Calculated properties

Ca4SbTe2Br (Cccm, orthorhombic) by HSE06 (remark: doubtful) → m_e* 0.34 m0
NaTaOCl4 (C2/m, monoclinic) by HSE06+D3 → m_e* 1.27 m0
Hf2SSe3 (Pmn2_1, orthorhombic), atomically thin sheet, 2-layer-thick film by mTASK → m_e* 0.40 m0
CsLiCuAgBr4 (C2, monoclinic) by r²SCAN → m_e* 0.56 m0
Sb2SeTe2 (P2/m) by HSE06+D3(BJ) (remark: doubtful: the gap is so narrow that the bands may be inverted) → m_e* 0.08 m0
In3AlSbAs3 (Amm2, orthorhombic) by r²SCAN (remark: doubtful: the gap is so narrow that the bands may be inverted) → m_e* 0.03 m0
CoFCl (P2_1/m, monoclinic), atomically thin sheet, 2-layer-thick film by r²SCAN → m_e* 6.81 m0
Cs2PbGe2Te4 (C2/m, monoclinic) by PBEsol (remark: doubtful) → m_e* 0.22 m0
SrPbSe2 (R-3m, rhombohedral) by PBEsol → m_e* 0.20 m0
Ca4Bi2AsPO12 (Cm, monoclinic) by r2SCAN+D4 → m_e* 0.89 m0
SrPb2Te3 (C2/m, monoclinic) by mBEEF (remark: doubtful) → m_e* 0.16 m0
Cs2Pb2IBr5 (Cm, monoclinic) by rSCAN → m_e* 0.63 m0